First-principles data

K2H4TeO6 [C2/c]
functional: r2SCAN+rVV10 shifted to the HSE06 gap
long-wavelength refractive index: 1.59
ε∞: 2.52
RI at 589 nm: 1.60
birefringence Δn at long wavelengths: 0.029
birefringence (λ = 589 nm): 0.028
Abbe number Vd: 54

LiCa2NpO6 [R3]
functional: r2SCAN shifted to the HSE06 gap
long-wavelength refractive index: 2.02
ε∞: 4.07
RI at 589 nm: 2.08
birefringence Δn at long wavelengths: 0.038
birefringence (λ = 589 nm): 0.041
Abbe number Vd: 21

FrK2Ag3Bi2 [R-3m]
functional: r2SCAN+rVV10 shifted to the HSE06 gap
long-wavelength refractive index: 3.07
ε∞: 9.45
RI at 589 nm: 4.40
birefringence Δn at long wavelengths: 0.185
birefringence (λ = 589 nm): 1.191
direct-transition absorption onset at α = 1 × 10⁴ cm⁻¹: 1.49 eV

Ca3C3Se [P-6m2]
functional: r2SCAN shifted to the HSE06 gap
long-wavelength refractive index: 2.33
ε∞: 5.43
RI at 589 nm: 2.55
birefringence Δn at long wavelengths: 0.549
birefringence (λ = 589 nm): 0.856
direct-transition absorption onset at α = 1 × 10⁴ cm⁻¹: 2.77 eV